compound & space group & functional & low-frequency dielectric constant & observed \\
\hline
GaScO3 & P63cm & r2SCAN & 14.8 & - \\
KGe2N3 & Cmc21 & r2SCAN & 9.9 & - \\
PbGeB2O6 & R-3 & r2SCAN & 15.8 & - \\
AlCsSe2 & C2/c & r2SCAN & 7.3 & - \\
double perovskite TaAlSr2O6 & Fm-3m & r2SCAN & 23.3 & static permittivity 12 \\
TaSn2InO8 & C2/m & r2SCAN & 17.6 & - \\
AlGaLa2O6 & R-3 & r2SCAN & 27.7 & - \\